r2SCAN+rVV10 gives Rb2Cs3Br5 (space group C2/m) an electron m* (∥ b) of 0.38 m_0 and an electron effective mass perpendicular to that direction of 0.39 m_0. r2SCAN+rVV10 gives yttrium oxide nitrate (space group Aem2) an electron m* (∥ b) of 2.7 m_0, a c-axis electron effective mass of 4.1 m_0 and an electron effective mass along the a axis of 8.1 m_0. r2SCAN gives orthorhombic perovskite sodium magnesium hydride an electron effective mass along the a axis of 0.44 m_0, an electron m* (∥ b) of 0.54 m_0 and a c-axis electron effective mass of 0.55 m_0. r2SCAN gives TcO5S (space group C2/c) an electron effective mass along the a axis of 1.2 m_0. r2SCAN+rVV10 predicts that EuRb2Cl4 (space group I4/mmm) has a conduction-band effective mass parallel to the ab plane of 0.45 m_0 and a c-axis electron effective mass of 0.48 m_0. r2SCAN+rVV10 predicts that C6H8Ag2N4O6S (space group P-1) has a c-axis electron effective mass of 1.3 m_0 and an effective electron mass along a direction 3° from [010] of 35 m_0. r2SCAN+U gives Gd2V2O7 (space group C2) an electron m* at 24° relative to [101] of 4.0 m_0, an electron m* (∥ b) of 5.5 m_0 and an electron m* at 7° relative to [10−1] of 6.2 m_0. r2SCAN+rVV10 gives SnCeRb2S4 (space group P2/m) an electron m* (∥ b) of 5.5 m_0. r2SCAN+U gives Re2CoCsO8 (space group C2/m) an electron effective mass along the a axis of 1.7 m_0, an electron m* (∥ b) of 8.4 m_0 and an electron effective mass perpendicular to the ab plane of 11 m_0. r2SCAN+rVV10 predicts that Rb4ICl3 (space group I4/mmm) has a conduction-band effective mass parallel to the ab plane of 0.41 m_0 and a c-axis electron effective mass of 0.42 m_0. r2SCAN+rVV10 predicts that TaRbCs2Te4 (space group I-42m) has a conduction-band effective mass parallel to the ab plane of 0.81 m_0 and a c-axis electron effective mass of 1.1 m_0. r2SCAN+rVV10 predicts that TiAgRbCl6 (space group P312) has a conduction-band effective mass parallel to the ab plane of 6.3 m_0 and a c-axis electron effective mass of 16 m_0.